Calculated properties

We ran DFT (PBEsol) on a single W adatom on 2 ML pseudomorphic Ag/W(110) (remark: not checked against measurements; the adatom is metastable, as it's lower once it enters or rearranges the surface; the added element's arrangement is assumed) and found that its activation energy for adatom hopping along the easiest direction is 0.442 eV and its barrier for replacement of a surface-layer atom by the adatom (exchange process) is 0.762 eV. When an isolated Y adatom on clean β-Si3N4(0001) is calculated with r2SCAN+rVV10 (remark: this method missed its lab check on barriers; the adatom is metastable, as it's lower once it enters or rearranges the surface; it may sink or react before it hops; the surface is metastable, as it has a lower form), the activation energy for adatom hopping along the easiest direction is 2.326 eV. When a gallium adatom on titanium (0001) is calculated with RPBE (remark: the same calculation in r2SCAN+rVV10 missed its lab check on barriers), the activation energy for adatom hopping along the easiest direction is 0.117 eV. When a zinc adatom on silver (111) is calculated with r2SCAN+rVV10 (remark: this method missed its lab check on barriers), the activation energy for adatom hopping along the easiest direction is 0.066 eV.